Calculated properties

Zr(NEtMe)4 adsorbed on bare Ru(0001), molecularly adsorbed at 0.63 per nm²; vdW-DF2; shortest bond from adsorbate Zr to surface Ru: 3.01 Å